Calculated properties

* orthorhombic BaBr2, at a pressure of 8 GPa: GGA-PBEsol (remark: without LO-TO splitting) top optical phonon 179 cm-1
* BiSbSe2Te, two-dimensional (2D) nanosheet: r²SCAN+D3(BJ) computed band gap 1.15 eV
* ReW3O12 (Amm2, no. 38): GGA-PBEsol density 7.025 g/cm³, mean distance to the nearest neighbour 1.848 Å, lattice constant a 5.353 Å, lattice constant b 10.71 Å, lattice constant c 7.669 Å, mean distance from the Re site to its 5 nearest neighbours 1.860 Å
* pyrochlore Ta2Pb2O7, at a pressure of 6 GPa: HSE computed smallest direct gap 2.557 eV
* RhPd (P4/mmm), -2.4% uniaxial strain along [110]: SCAN computed band gap 0.00 eV
* Ni3PdGe4 (Pm, no. 6): PET-OMat-S (machine-learned potential) shear modulus (Hill average) 48.37 GPa, Young's modulus (Hill average) 129.0 GPa
* cadmoselite (CdSe): GGA-PBE hole mass (harmonic mean over directions) 0.180 m_e, shear modulus (Hill average) 14.91 GPa, Young's modulus (Hill average) 40.32 GPa, elastic constant C11 66.55 GPa, elastic constant C12 37.95 GPa; vs observed: hole mass 0.6 m_e (density-of-states), shear modulus 15 GPa (polycrystal, 298 K), Young's modulus 42 GPa, C11 74.1 GPa, C12 45.16 GPa (hexagonal, single crystal, 298 K)
* Ga2Al3P4As (R3m): LDA (remark: doubtful: it includes the strain energy of another functional's geometry) energy of formation -0.49 eV/atom
* Ti3SnCGe3 (Cm, no. 8): r²SCAN density of states within about 0.2 eV of the Fermi level 0.516 states/eV per atom
* Hf2ZrS6, sheet, +0.75% biaxial strain in its plane: GGA-PBE hole mass (harmonic mean over directions) 0.261 m_e
* ordered In0.25Ga0.75Se (P3m1, no. 156), (0001) plane strained biaxially by -1.5%: r²SCAN (remark: doubtful) mean electron mass 0.13 m_e
* InS (P63/mmc, no. 194), cell parameters taken from InSe: PBE+D3(BJ) elastic constant C13 2.15 GPa, elastic constant C33 6.88 GPa, elastic constant C44 5.55 GPa, Poisson's ratio (Hill average) 0.153
* cubic CaZrO3 (Pm-3m): GGA-PBE (remark: doubtful) hole mass (harmonic mean over directions) 1.304 m_e
* ZnCd4SeS4 (Cm, no. 8), +2.4% strain along [010], no Poisson relaxation: BLYP energy relative to the unstrained cell 3.708 meV/atom, uniaxial stress, positive in tension 1.837 GPa
* zinc-blende Si0.5Ge0.5, +2% strain along [111], no Poisson relaxation: GW (G0W0@PBE) computed band gap 0.97 eV; vs observed: Si0.5Ge0.5 (alloy, amorphous): optical gap 1.45 eV (film, hydrogenated a-Si,Ge:H, about 50 at.% Ge, glow discharge, Tauc plot)
* WTaS2Te2, two-dimensional (2D) nanosheet: GGA-PBEsol (remark: doubtful) work function 5.55 eV
* rhombohedral TiBaO3, +1% [0001] uniaxial strain: rigid-ion Morse (force field) (remark: doubtful) energy relative to the unstrained cell 1.223 meV/atom, uniaxial stress, positive in tension 3.046 GPa
* CoNi7Ge4Si4 (Pm): SevenNet-0 (machine-learned potential) energy of formation -0.41 eV/atom
* VZrSi2 (Pmn21, no. 31): GGA-PBEsol density of states within about 0.2 eV of the Fermi level 0.668 states/eV per atom
* Sc2O3 (R3m), -2.4% uniaxial strain along [11-20]: r²SCAN hole mass (harmonic mean over directions) 0.999 m_e
* TlAgSe (Pnma, no. 62): HSE computed smallest direct gap 1.247 eV
* Ta2Nb3VN6 (P3m1), P3m1 order with 0% unlike pairs: GGA-PBEsol volume 10.3 Å³/atom
* TiZrGeSi3 (C2, no. 5): GGA-PBE energy of formation -0.50 eV/atom
* YCsF4 (R-3m, no. 166): GGA-PBEsol static permittivity 9.7
* ScCo4Al8 (I4/mmm), -1.6% biaxial strain in the (110) plane: LDA density of states within about 0.4 eV of the Fermi level 0.655 states/eV per atom
* CrPS3 (C2/m, no. 12): rVV10 mean distance from the Cr site to its 6 nearest neighbours 2.434 Å
* FePtNi2 (Pmma): GGA-PBEsol energy of formation -0.13 eV/atom
* CaLi2GeO4 (I-42m, no. 121), (001) plane strained biaxially by -0.5%: HSE06@PBE computed smallest direct gap 6.216 eV
* K2SiF6 (Fm-3m, no. 225), (111) plane strained biaxially by +0.5%: LDA lattice constant a 7.801 Å, density 3.082 g/cm³, mean distance to the nearest neighbour 1.933 Å, shortest distance from K to its first shell of neighbours 2.762 Å, longest distance from K to its first shell of neighbours 2.778 Å, strain normal to the (111) plane -0.434 %; vs observed: unstrained K2SiF6 (K2PtCl6 type, Fm-3m): a = 8.174 Å; unstrained K2SiF6 (hieratite, Fm-3m): density 2.668 g/cm³ (observed)
* SiO2 (P6422), +2.4% uniaxial strain along [1-100], other dimensions held: HSE06@PBE computed band gap 7.25 eV; vs observed: unstrained SiO2 (phase not stated): band gap 9.0 eV (indirect)
* ZrTi3N4 (R-3m), -1.5% biaxial strain in the (0001) plane: GGA-PBE lattice constant a 3.023 Å, lattice constant c 30.41 Å, density 6.021 g/cm³, mean distance to the nearest neighbour 2.138 Å, shortest distance from Ti to its first shell of neighbours 2.115 Å, longest distance from Ti to its first shell of neighbours 2.133 Å
* As2Os2O7 (Fd-3m): SevenNet-0 (machine-learned potential) energy of formation -0.82 eV/atom